First-principles data

* the reaction CH3CH2I* → CH3CHI* + H* on Mo(110) precovered with 2.3 (EtCp) per nm², 1.75 nm² cell: r²SCAN+rVV10//rev-vdW-DF2 (remark: the same calculation in rev-vdW-DF2 missed its lab check on clean surfaces' barriers; the clean surface's value is doubtful; a reactant or product has no intact minimum; the clean surface's cell may differ in width; further bonds break past the saddle) TS energy shift, covered minus clean surface, gas-referenced 1.38 eV
* Mn diffusion along the coincident-site Cu(111)/TaN(0001) heterointerface (Ta-terminated, WC-type TaN), coincidence-site match of 4:3 surface cells, θ = 30°, TaN strain -0.6%, -0.6%: RPBE (remark: the same calculation in r2SCAN missed its lab check; an idealized interface) substitutional Mn energy relative to the most stable Mn site there 0.00 eV, relative stability of the Mn_Cu–V_Cu pair (energy above the most stable Mn state there) 0.48 eV
* Sc at the coincidence interface of Cu(111) with N-terminated TiN(111), one solute atom per 0.66 nm², matched at 4:3 surface cells, rotated by 30°, TiN strained by -2.4% and -2.4%: RPBE (remark: not checked against measurements; an idealized interface, with no sites tried inside the TiN; the two sides sheared, so it depends on the coverage) segregation energy at the preferred site with respect to the substitutional position in bulk Cu (negative = exothermic) -2.51 eV
* surface obtained by adding 7.3 O atoms per nm² to bare Al(111), recoil ejection of AlO from the surface, AlO kicked as a unit along the outward surface normal, shared ligands included, 8 Al-Al, 1 Al-O and 2 O-Al surface bonds, Al 0.70 Å below the topmost atom, 0.83 nm² supercell, T = 0 K, one 11.66 eV recoil trajectory, fragment taken as the kicked atoms with whatever ligands clung to them, less any lost: r²SCAN molecular dynamics E⊥ of the departing fragment at 72.67 fs 1.32 eV, E⊥ of the departing fragment at 96.2 fs 1.00 eV, E⊥ of the departing fragment at 123.93 fs 0.39 eV, E⊥ of the departing fragment at 159.97 fs 0.47 eV
* isolated Ir(ads) on biaxially strained Ag(111) (ε = −3%, compressive): GGA-PBEsol (remark: the same calculation in r2SCAN+rVV10 missed its lab check on metal adatoms; functionals disagree on its spin) Ead, free-atom reference (negative for exothermic adsorption) -3.857 eV
* near-interface Fe_Ga in an a-Al2O3/a-InGa3Zn2O8 stack, z = 0.4 Å into a-InGa3Zn2O8 (z = 0 at interface 1), bonding neighbors: 4 O: HSE (remark: one site in one model; the glass itself may hold the carrier; includes a wider rearrangement of the stack; not converged with the cell's size; an unsure charge correction; includes rebonding) unrelaxed trap level (+1 → 0, initial-state geometry) above the valence band top of amorphous InGa3Zn2O8 3.54 eV, ionic relaxation energy in charge state 0 after a vertical transition from charge state +1 1.63 eV, mass-weighted atomic displacement on charge capture or emission, ΔQ (+1/0) 34.3 amu^½ Å
* reaction HfCpCl2* → HfCl2* + (Cp)* on Si-terminated HfSi(210) (axes b < c < a): r²SCAN+rVV10//rev-vdW-DF2 (remark: the same calculation in rev-vdW-DF2 missed its lab check; DFT didn't follow the whole path) forward barrier Ea,fwd, referenced to the adsorbed reactant 1.61 eV
* bromellite (beryllium monoxide), substitutional B on the Be site paired with substitutional F on the O site, charge 0, atom: F with 3 Be at 1.66 to 1.72 Å, part of the defect: r²SCAN ΔSCF (remark: such values missed their lab check, which had only other elements) F 1s core-level binding energy shift relative to substitutional F on the O site in charge state +1 -1.08 eV, F 1s initial-state CLS vs. F_O (q = +1) -1.34 eV, core-hole screening contribution to the F 1s binding-energy shift with respect to substitutional F_O with charge +1 0.26 eV
* β-Si3N4(0001) surface with 6.0 NH2 and 6.0 NH groups per nm², N atom (in a molecule with no bond to the surface; bonded to 2 C and Si; accepting an H bond from N; one of 3 alike) of intact adsorbed SiH(NMe2)3, adsorbed at an areal density of 0.67/nm²: HSE06 ΔSCF on r²SCAN+rVV10 geometries (remark: not checked against measurements) N 1s core-electron binding energy shift (ΔCEBE) from N attached to 2 C and one Si in gaseous (Me2N)3SiH -0.58 eV
* Mo(PF3)6* dissociation to Mo(PF3)5* + PF3* on β-Mo2N(001) (Mo/N termination): rev-vdW-DF2 (remark: this method puts whole depositions too far uphill) reaction energy E_rxn, non-interacting separate adsorbates -2.42 eV
* gaseous Te(OH)(OtBu), name: (tert-butoxo)(hydroxo)tellurium: ωB97X-D3(BJ) ZPVE 3.817 eV
* bare (100) face of TiN, C atom (in C11H10Co2O5; bonded to O and Co; one of 4 alike) of the adsorbed product of the step CCTBA → CO* + C11H10Co2O5* (CCTBA dissociates at its Co-C bond), adsorbed at an areal density of 0.86/nm²: r²SCAN ΔSCF on r²SCAN+rVV10 geometries (remark: its lab check passed, but had no case like this; the product may have lower forms) C 1s binding energy (referenced to the Fermi level, calibrated to one measured line) 286.09 eV